Computed values

We ran r2SCAN on Dy2Pt7In16 (space group Cmmm) and found that its density of states at the Fermi energy is 0.40 per eV per atom.

We ran r2SCAN+rVV10 on PuAg₂Br₈ (space group C2/m, no. 12) and found that its effective mass of electrons is 12.00 mₑ.

When MnLiGeO₄ (space group Imma, no. 74) is calculated with r2SCAN+U, the magnetic moment is 0.00 μB per atom.

When Al₈GaPd₂ (space group C2/m, no. 12) is calculated with r2SCAN, the elastic constant C44 is 61.8 GPa, the elastic constant C55 is 55.8 GPa, the elastic constant C66 is 51.1 GPa, the elastic constant C15 is 1.5 GPa, the elastic constant C25 is -6.4 GPa and the elastic constant C35 is 8.5 GPa.

When Ba7H12At2 (space group P-6) is calculated with r2SCAN, the mean Bader atomic volume of barium is 27.7 Å³, the mean Bader atomic volume of hydrogen is 13.9 Å³ and the mean Bader atomic volume of astatine is 46.7 Å³.

When Th₂KRb₃Se₆ (space group C2/m, no. 12) is calculated with r2SCAN+rVV10, the centre of gravity of the occupied Th 5f states with respect to the top of the valence band is -1.02 eV, the Se 4p orbital occupancy per atom is 4.8 and the centre of gravity of the occupied Se 4p states with respect to the top of the valence band is -1.37 eV.

We ran r2SCAN on CoMgY₂La (space group P4/mmm, no. 123) and found that its L* (CIELAB colour) is 79, its CIELAB a* is 1, its CIE 1976 b* coordinate is 4 and its CIELAB chroma is 4.

When AlFeCo₂ (space group P4/mmm, no. 123) is calculated with r2SCAN, the EFG tensor eigenvalue Vzz for Co is -0.85 ×10²¹ V/m², the EFG asymmetry parameter η at the Co site is 0.81, the magnitude of CQ(Co) is 8.64 MHz, the frequency of the uppermost Co NQR line is 1.72 MHz, the EFG tensor eigenvalue Vzz for Fe is -1.38 ×10²¹ V/m² and the EFG asymmetry parameter η at the Fe site is 0.00.

We ran r2SCAN+rVV10 shifted to the HSE06 gap on Rb2KBiBr6 (space group P21/c) and found that its index of refraction at 589 nm along a principal axis tilted 8° from a is 1.93, its refractive index (589 nm, nearly ⊥ ab plane) is 1.93 and its refractive index n along [010] at λ = 589 nm is 1.94.

When Ti₃Zr₃Ge₂Si (space group P6̄2m, no. 189) is calculated with r2SCAN, the real part of the dielectric function at 633 nm is -3.3 and the imaginary part of the dielectric function at 633 nm is 20.

We ran r2SCAN on In₂Ni₉Y (space group R3̄m, no. 166) and found that its magnetisation μ0M is 0.22 T and its spin polarization ratio at the Fermi level is -59 %.

When MgSrTe₂ (space group Pnma, no. 62) is calculated with r2SCAN+rVV10, the E_hull is 101 meV per atom, the cohesive energy is 3.63 eV atom⁻¹, the crystal density is 4.29 g/cm^3 and the formation enthalpy with spin-orbit coupling is -1.425 eV atom⁻¹.